Calculated properties

## isolated neutral Al–Al atom pair, lowest electronic state found, classical scattering by the repulsive part of the potential, by centre-of-mass energy
scalar-relativistic PBE0 results
remark: not checked against measurements
momentum transfer cross-section σmt at a collision energy of 100 eV: 2.58 Å²
momentum transfer cross-section σmt at a collision energy of 300 eV: 1.39 Å²
momentum transfer cross-section σmt at a collision energy of 1000 eV: 0.607 Å²
momentum transfer cross-section σmt at a collision energy of 3000 eV: 0.239 Å²

## electron attachment to an isolated CuF(OH) molecule with dissociation into neutral CuF and the OH⁻ anion
PBE0-D3(BJ)//ωB97X-D3(BJ) results
remark: not checked against measurements; the double hybrid and the other functionals disagree
minimum energy thermochemically required for the reaction at 0 K: 1.35 eV